Computed values

Task: estimate the DFT (PBEsol) result for RbOs$_{2}$O$_{6}$ beta-pyrochlore.
Answer: mean density of states in a window of roughly ±0.4 eV centred on E$_{F}$ 0.593 states/eV per atom

Task: estimate the DFT (PBEsol) result for Hf$_{3}$TiNb$_{2}$N$_{6}$ in P$\bar{3}$m1 (biaxial ε$_{∥}$ = +0.75%, (0001) plane).
Answer: mean density of states in a window of roughly ±0.4 eV centred on E$_{F}$ 0.364 states/eV per atom, strain energy E$_{s}$ 1.797 meV per atom and direction-averaged in-plane stress σ$_{ip}$ (positive for tension) 3.655 GPa

Task: estimate the MS2 result for WTe2 in Pmn21 (-2.4% biaxial strain in the (001) plane).
Answer: mean density of states in a window of roughly ±0.4 eV centred on E$_{F}$ 0.228 states/eV per atom

Q: What does PW91 give for CuAlCr$_{4}$S$_{8}$ in F$\bar{4}$3m (biaxial ε$_{∥}$ = +2%, (111) plane) (remark: doubtful)?
A: The mean density of states in a window of roughly ±0.4 eV centred on E$_{F}$ is 0.090 states/eV per atom and the spin polarization near E$_{F}$ is 28.72 %.